low-density amorphous InGaZnO4 (5.24 g/cm³), O atom (bonded to 2 Ga and 1 Zn; 2.93 Å from the defect) at an O vacancy holding one H (charge -1; as H on metal; the missing O was bonded to 2 Ga and 2 Zn; nearest metals Ga at 1.8 Å, Zn at 2.5 Å, Ga at 2.9 Å, In at 3.3 Å and Zn at 3.5 Å); r²SCAN (remark: not checked against measurements; a learned potential made the glass; it may ionize in a larger cell; metals trap two of the electrons, and in HSE06 such forms are almost never as stable as charge +1; includes a lasting rearrangement of the glass; without the cell's charged background, about 0.2 eV higher per unit of positive charge; with the core hole its sign may differ); O 1s BE shift (initial state only) vs. mean O BE of the defect-free film 0.31 eV; change in the atom's initial-state O 1s binding energy on introducing the defect -0.08 eV